Calculated properties

HSE gives Cu2SiS2Se (Imm2) a formation energy of -0.53 eV/atom.
MACE-MPA-0 (machine-learned potential) gives SrYO (C2/m) a formation energy of -1.97 eV/atom.
r²SCAN gives V7WMo4Pd4 (I4mm) a formation energy of -0.18 eV/atom.
HSE gives NaAgInGaTe4 (I-4) a formation energy of -0.52 eV/atom.
r²SCAN predicts that Zr2Ti3O5 (C2/m) has a formation energy of -2.70 eV/atom.
r2SCAN+D4 gives La2Al2Se (R-3m) (remark: doubtful: it includes the strain energy of another functional's geometry) a formation energy of -1.24 eV/atom.
r2SCAN+D3(BJ)-ATM predicts that MoIr (P4/mmm) has a formation energy of -0.31 eV/atom.
r2SCAN+D3(BJ) gives a nanosheet of PtV2S6 (C2/m) (1 layer) a formation energy of -0.75 eV/atom.
rev-vdW-DF2 gives In2SnGeTe4 (P2/m) a formation energy of -0.25 eV/atom.
r²SCAN predicts that Zr2Ir2Al3Ga (Cm) has a formation energy of -0.88 eV/atom.
vdW-DF-cx predicts that Sc4AgCu (P4/mmm) (remark: doubtful: it includes the strain energy of another functional's geometry) has a formation energy of -0.13 eV/atom.
GGA-PBEsol gives Y4Se3STe2 (C2) a formation energy of -1.77 eV/atom.
BEEF-vdW gives BiAlO3 (Pnma) (remark: doubtful: it includes the strain energy of another functional's geometry) a formation energy of -2.12 eV/atom.
SevenNet-0 (machine-learned potential) gives CuGaAl (P4/nmm) a formation energy of -0.14 eV/atom.
SevenNet-l3i5 (machine-learned potential) predicts that Cs2CeI6 (P-3m1) has a formation energy of -1.52 eV/atom.
SevenNet-l3i5 (machine-learned potential) gives Ti10Ga6C (P-31m) a formation energy of -0.55 eV/atom.
HSE06+D3(BJ) predicts that In6TeS2Se3 (P3m1) (remark: doubtful: it includes the strain energy of another functional's geometry) has a formation energy of -0.57 eV/atom.
r²SCAN gives V4GaC3 (P63/mmc) a formation energy of -0.65 eV/atom.
r²SCAN gives SrY2Te4 (Cmcm) a formation energy of -1.79 eV/atom.
r2SCAN+rVV10 predicts that MoSeTe (Imm2) has a formation energy of -0.52 eV/atom.
PET-OMat-S (machine-learned potential) gives Co2Rh3PtNi2 (Cm) a formation energy of 0.02 eV/atom.
r2SCAN+D3(BJ) gives CaPd2PAs (I4mm) a formation energy of -0.89 eV/atom.
r2SCAN+rVV10 gives TiSe2 (P63/mmc) (remark: doubtful: it includes the strain energy of another functional's geometry) a formation energy of -1.23 eV/atom.
SCAN+rVV10 predicts that ZrInSb2 (Amm2) (remark: doubtful: it includes the strain energy of another functional's geometry) has a formation energy of -0.42 eV/atom.